{"formula": "aqueous [Ag(C3H3N2)2]⁻", "case": "linear, singlet, ligand bound by 2 ring N; ligand, in any protonation state: pyrazole", "xc": "B3LYP-D4/C-PCM with 12 explicit outer waters", "average distance between Ag and the coordinating ring N of the ligand [Å]": 2.082, "H-bond count with outer waters (solute as donor)": 0.00, "number of hydrogen bonds accepted from outer-sphere water molecules": 6}